Simulation summary

Within r2SCAN+rVV10 with HSE06 band edges, the face-centered cubic Rh(100)/monoclinic Ga2O3(100) interface (remark: this method failed a lab check: a barrier's change between two metals on one substrate) is found to have an n-type Schottky barrier of 0.641 eV and a p-type Schottky barrier of 3.53 eV.
In experiments on Ti5Si3 (P63/mcm), the density is 4.26 g/cm³ (hexagonal). Ti5Si3 in P63/mcm was studied in DFT-r2SCAN, where its crystallographic density Dx equals 4.38 g/cm^3, its formation energy with respect to competing phases equals -37 meV per atom, its cohesive energy Ec equals 5.48 eV per atom and its electronic density of states at the Fermi level N(EF) equals 0.49 per eV per atom.